First-principles data

Crystal; Symmetry; Case; Functional; Remark; Result
BaCoS2; P-1; (010) surface, ending in S over Ba; DFT-r2SCAN; -; surface energy γ 0.3 J m-2
PdCrSe4 (palladium chromium selenide); C2/m, no. 12; -; r2SCAN+rVV10; -; enthalpy of formation -0.5 eV/atom
Ba1 Cu6 Ge2 S8; Pbcm, no. 57; antisite Ge on the Cu sublattice, lattice site 8e (0.44, 0.59, 0.55), growth environment where the defect forms most readily; r2SCAN with HSE06 band edges; -; defect formation energy E^f for a mid-gap Fermi level 1.30 eV
SrLaMgTaO6; Pc; Y on Sr's site; r2SCAN with HSE06 band edges; further charges may be stable; emission FWHM at room temperature for hole capture in charge state 0 0.68 eV
CaWO4; I41/a; Ca on W's site; r2SCAN with HSE06 band edges; further charges may be stable; "(0/-1) level relative to the valence band maximum 2.07 eV; (0/-1) level's depth below the conduction band minimum 3.62 eV; (-1/-2) level relative to the valence band maximum 2.51 eV; (-1/-2) level's depth below the conduction band minimum 3.18 eV; (-2/-4) level relative to the valence band maximum 2.74 eV; (-2/-4) level's depth below the conduction band minimum 2.95 eV"
bixbyite Sc2O3; -; diffusion of the N_O-V_O complex, q=-1; RPA+ on r2SCAN's orbitals; this method missed its lab check; three-dimensional diffusion barrier 3.01 eV
Li3TaO4 (lithium tantalum oxide); P2/c, no. 13; (001)-oriented surface, Li3TaO4-terminated, with Li3TaO4 beneath; DFT-r2SCAN; -; surface energy γ 1.0 J m-2
Br2 Cl2 Cu1 Rb2; Cmce, no. 64; (110)-oriented surface, Cl-terminated, with Br beneath, from the bulk band edges; DFT-HSE06; -; E_vac − E_VBM 7.2 eV